DFT results

crystal; space group; case; functional; remark; result; expt.
orthorhombic Bi1 In1 S3; Pnma; point defect V_S, 4c position, (x, y, z) = (0.5, 0.25, 0.12), growth chemical potentials minimizing the defect's E_form; r2SCAN+rVV10 with HSE06 band edges; further charges may be stable; "ΔE_f(q = +2) with the Fermi energy at the VBM -1.83 eV; ΔE_f(q = 0) with the Fermi energy at the VBM 1.74 eV"; -
tetragonal Al8 Fe4 Sc1 (101) surface; I4/mmm; outermost layer ScFe2Al2, subsurface Al and, on the other side, outermost layer Al, subsurface Al and Fe2Al2; r2SCAN; -; "mean E_surf 1.91 J m-2; directionally averaged mean tensile surface stress f 0.6 N/m"; -
rhombohedral O12 Sc6 Te1; R-3; point defect V_Te; r2SCAN with HSE06 band edges; further charges may be stable; "number of unpaired electrons per defect of charge +4 0.00; number of unpaired electrons per defect of charge +3 1; number of unpaired electrons per defect of charge +2 0.00; number of unpaired electrons per defect of charge +1 1; number of unpaired electrons per defect of charge 0 0.00; number of unpaired electrons per defect of charge -1 1"; -
BiS2; P21; (101) surface, ending in S over Bi; r2SCAN+rVV10; -; perpendicular relaxation of the outermost sulfur atoms away from the slab's central plane -0.07 Å; -
tetragonal Cu2 In1 Sc2; P4/mbm; neutral point defect V_Sc, scandium chemical potential at its upper limit; r2SCAN; ends as Cu on Sc's site beside a vacancy of Cu; "unrelaxed formation energy E_f 3.08 eV; change in total magnetic moment 0.0 μ_B"; -
Cu2ZnGeTe3.75S0.25; I-4; random substitutional alloy; r2SCAN+rVV10; -; average volume per atom 26.2 A^3/atom; -
HfSi; Cmcm; (111) surface, ending in Si over Hf; r2SCAN; -; work function Φ 4.21 eV; -
monoclinic Cd1 Cu2 Ge1 S1 Se3; Cm; point defect V_Se, at (0.63, 0, 0.21) on Wyckoff site 2a, growth optimized to form this defect; r2SCAN with HSE06 band edges; further charges may be stable; defect formation energy E^f for a mid-gap Fermi level 1.62 eV; -
β-Zn2V2O7 (021) surface; C2/m; outermost layer O, subsurface O, from the bulk band edges; r2SCAN; -; CBM depth below vacuum 5.60 eV; -
C14 Laves phase TiFe2; P6_3/mmc; palladium dissolved at low concentration; r2SCAN; "it replaces Fe; with a chemical potential of -0.18 eV for the replaced atom"; enthalpy of solution from the pure element 0.02 eV; -
diamond cubic Si; -; point defect P_Si; r2SCAN with HSE06 band edges; further charges may be stable; "E(+1/0) - E_VBM 1.12 eV; E_CBM - E(+1/0) 0.03 eV"; "Si (Fd-3m): defect level above the valence band = 1.056 eV (for P, donor); Si (diamond, Fd-3m): defect level below the conduction band = 0.045 eV (for P, donor)"
monoclinic As1 Au1 O1 S1; P2_1; point defect V_O, at (0.08, -0.08, 0.47), Wyckoff 2a; r2SCAN with HSE06 band edges; further charges may be stable; "E_ZPL (electron capture, initial charge +1) 2.22 eV; d_FC (electron capture, initial charge state +1) 0.32 eV; mean phonon energy ħω for electron capture at q = +1 51 meV; classical barrier for electron capture by multiphonon emission at a center of charge +1 2.79 eV; PL peak position for radiative electron capture by the +1 charge state 1.90 eV; spectral width of the emission at room temperature (e⁻ capture, initial q = +1) 0.35 eV"; -